Calculated properties

Sr2CuAtO6 [I4/m] was studied in r²SCAN+U, where its main component Vzz of the EFG tensor at Sr equals -4.54 ×10²¹ V/m², its η of the EFG at Sr equals 0.00, its absolute value of eQV_zz/h at the strontium nucleus equals 33.5 MHz, its highest-frequency Sr NQR line equals 5.58 MHz, its main component Vzz of the EFG tensor at Cu equals -15.8 ×10²¹ V/m² and its η of the EFG at Cu equals 0.00.
YbPdH3 [Pm-3m] was studied in r2SCAN, where its main component Vzz of the EFG tensor at Yb equals 0.00 ×10²¹ V/m², its main component Vzz of the EFG tensor at Pd equals 0.00 ×10²¹ V/m², its main component Vzz of the EFG tensor at H equals 0.47 ×10²¹ V/m², its η of the EFG at H equals 0.00, its absolute value of eQV_zz/h at the hydrogen nucleus equals 0.032 MHz and its highest-frequency H NQR line equals 0.024 MHz.
rhombohedral MgNY3 [R-3c] was studied in r2SCAN, where its main component Vzz of the EFG tensor at Y equals -12.9 ×10²¹ V/m², its η of the EFG at Y equals 0.05, its main component Vzz of the EFG tensor at Mg equals -0.14 ×10²¹ V/m², its η of the EFG at Mg equals 0.00, its absolute value of eQV_zz/h at the magnesium nucleus equals 0.677 MHz and its highest-frequency Mg NQR line equals 0.203 MHz.
Within r²SCAN+rVV10, NaC10NF14 [P-1] is found to have a main component Vzz of the EFG tensor at Na of 1.22 ×10²¹ V/m², a η of the EFG at Na of 0.15, an absolute value of eQV_zz/h at the sodium nucleus of 3.07 MHz, a highest-frequency Na NQR line of 1.54 MHz, a main component Vzz of the EFG tensor at N of -10.8 ×10²¹ V/m² and a η of the EFG at N of 0.95.